First-principles data

BaBiSbO6 (space group P312), on the lattice of BaBiAsO6
functional: PBEsol
elastic tensor component C13: 79.53 GPa
elastic tensor component C33: 122.3 GPa
elastic tensor component C44: 41.59 GPa
polycrystalline Poisson's ratio ν (Hill average): 0.361
aggregate compressional wave velocity VP: 4.936 km/s
polycrystalline shear wave velocity: 2.299 km/s

GaMgPt (space group I4mm)
functional: r2SCAN
elastic tensor component C13: 87.60 GPa
elastic tensor component C33: 148.6 GPa
elastic tensor component C44: 79.59 GPa
polycrystalline Poisson's ratio ν (Hill average): 0.343

TeZn (space group R3m)
functional: HSE06
elastic tensor component C13: 25.22 GPa
elastic tensor component C33: 93.81 GPa
elastic tensor component C44: 20.32 GPa
polycrystalline Poisson's ratio ν (Hill average): 0.283
aggregate compressional wave velocity VP: 3.790 km/s
polycrystalline shear wave velocity: 2.083 km/s
experiment: TeZn (F-43m): Poisson's ratio = 0.31, longitudinal speed of sound = 3.8 km/s (298 K)

Ag₃FeNi₁₂ (space group P4/mmm)
functional: PBEsol
elastic tensor component C13: 165.1 GPa
elastic tensor component C33: 265.0 GPa
elastic tensor component C44: 116.2 GPa
maximum local spin moment: 2.787 μB
polycrystalline Poisson's ratio ν (Hill average): 0.314
aggregate compressional wave velocity VP: 5.668 km/s

Cd₆S₅Te (space group P31m)
functional: PBEsol
elastic tensor component C13: 42.02 GPa
elastic tensor component C33: 90.70 GPa
elastic tensor component C44: 14.30 GPa
polycrystalline Poisson's ratio ν (Hill average): 0.369
aggregate compressional wave velocity VP: 3.946 km/s
polycrystalline shear wave velocity: 1.798 km/s

AgCaSe₂ (space group P4/mmm)
functional: WC
elastic tensor component C13: 20.95 GPa
elastic tensor component C33: 154.0 GPa
elastic tensor component C44: 6.57 GPa
polycrystalline Poisson's ratio ν (Hill average): 0.349

IrPd (space group I4₁/amd)
functional: HSE06
elastic tensor component C13: 221.3 GPa
elastic tensor component C33: 438.0 GPa
elastic tensor component C44: 144.3 GPa
polycrystalline Poisson's ratio ν (Hill average): 0.313
aggregate compressional wave velocity VP: 5.121 km/s
polycrystalline shear wave velocity: 2.670 km/s

BiO₆PPb (space group P312)
functional: r2SCAN
elastic tensor component C13: 62.21 GPa
elastic tensor component C33: 120.4 GPa
elastic tensor component C44: 40.02 GPa
polycrystalline Poisson's ratio ν (Hill average): 0.330
aggregate compressional wave velocity VP: 4.823 km/s
polycrystalline shear wave velocity: 2.429 km/s

AlBa₂Co (space group R3m)
functional: PBEsol
elastic tensor component C13: 5.70 GPa
elastic tensor component C33: 21.08 GPa
elastic tensor component C44: 2.68 GPa
polycrystalline Poisson's ratio ν (Hill average): 0.404
aggregate compressional wave velocity VP: 2.220 km/s

CaCu₂Ga (space group R3̄m)
functional: PBEsol
elastic tensor component C13: 19.13 GPa
elastic tensor component C33: 82.77 GPa
elastic tensor component C44: 16.85 GPa
polycrystalline Poisson's ratio ν (Hill average): 0.273
aggregate compressional wave velocity VP: 4.494 km/s
polycrystalline shear wave velocity: 2.513 km/s

ScInTe2 (space group P-3m1)
functional: WC
elastic tensor component C13: 25.70 GPa
elastic tensor component C33: 67.08 GPa
elastic tensor component C44: 22.81 GPa
polycrystalline Poisson's ratio ν (Hill average): 0.277
aggregate compressional wave velocity VP: 3.342 km/s
polycrystalline shear wave velocity: 1.856 km/s

Al₄AuCo₃ (space group P3m1)
functional: r2SCAN+rVV10
elastic tensor component C13: 80.63 GPa
elastic tensor component C33: 250.5 GPa
elastic tensor component C44: 47.36 GPa
maximum local spin moment: 1.831 μB
polycrystalline Poisson's ratio ν (Hill average): 0.363
aggregate compressional wave velocity VP: 5.097 km/s

NbS2 (space group R-3m)
functional: HSE06+D3(BJ)
elastic tensor component C13: 14.46 GPa
elastic tensor component C33: 79.07 GPa
elastic tensor component C44: 9.73 GPa
polycrystalline Poisson's ratio ν (Hill average): 0.279

Bi₂Hf₂NiRu (space group I4̄2d)
functional: PBEsol
elastic tensor component C13: 87.51 GPa
elastic tensor component C33: 222.4 GPa
elastic tensor component C44: 56.04 GPa
polycrystalline Poisson's ratio ν (Hill average): 0.302
aggregate compressional wave velocity VP: 4.111 km/s
polycrystalline shear wave velocity: 2.188 km/s

MnNi₇ (space group R3̄m), keeping the MnPd₇ lattice
functional: PBEsol
elastic tensor component C13: -3.80 GPa
elastic tensor component C33: 79.19 GPa
elastic tensor component C44: 31.29 GPa
maximum local spin moment: 4.090 μB
polycrystalline Poisson's ratio ν (Hill average): 0.010
aggregate compressional wave velocity VP: 3.192 km/s

At₂Cl₂Cs₂Ge (space group I4/mmm), keeping the Cs₂SnCl₂At₂ lattice
functional: PBEsol
elastic tensor component C13: 1.56 GPa
elastic tensor component C33: 11.86 GPa
elastic tensor component C44: 1.97 GPa
polycrystalline Poisson's ratio ν (Hill average): 0.255